Computed values

1. orthorhombic MgCa5B2N6 (Cmmm, orthorhombic): the RPA on formation and cohesion (on PBEsol's orbitals) random-phase-approximation (RPA) formation energy -1.08 eV atom⁻¹, E_coh (RPA) 4.57 eV atom⁻¹
2. loellingite FeAs2: the RPA on formation and cohesion (on PBEsol's orbitals) (remark: from grey As) random-phase-approximation (RPA) formation energy -0.28 eV atom⁻¹; vs lab value: formation enthalpy -44 kJ/mol (orthorhombic)
3. monoclinic CrLi4N3 (C2/m, monoclinic): the RPA on formation and cohesion (on PBEsol's orbitals) random-phase-approximation (RPA) formation energy -0.64 eV atom⁻¹, E_coh (RPA) 3.64 eV atom⁻¹
4. CsCl-type TlCa (Pm-3m, cubic): the RPA on formation and cohesion (on PBEsol's orbitals) random-phase-approximation (RPA) formation energy -0.44 eV atom⁻¹, E_coh (RPA) 2.27 eV atom⁻¹; vs lab value: formation enthalpy -39 kcal/mol (CsCl type, 298 K)
5. orthorhombic GaCa (Cmcm, orthorhombic): the RPA on formation and cohesion (on PBEsol's orbitals) random-phase-approximation (RPA) formation energy -0.47 eV atom⁻¹, E_coh (RPA) 2.55 eV atom⁻¹
6. tetragonal CsN3: the RPA on formation and cohesion (on PBEsol's orbitals) random-phase-approximation (RPA) formation energy -0.02 eV atom⁻¹, E_coh (RPA) 3.80 eV atom⁻¹; vs lab value: formation enthalpy -2.4 kcal/mol (298 K)
7. rhombohedral BaTiO3 (R3m): the RPA on formation and cohesion (on PBEsol's orbitals) (remark: from hcp Ti) random-phase-approximation (RPA) formation energy -3.33 eV atom⁻¹; vs lab value: BaTiO3 (P4mm): formation enthalpy -1659.8 kJ/mol (298 K)
8. Li2NiCu3Ge2 (P4/nmm): the RPA on formation and cohesion (on PBEsol's orbitals) random-phase-approximation (RPA) formation energy -0.23 eV atom⁻¹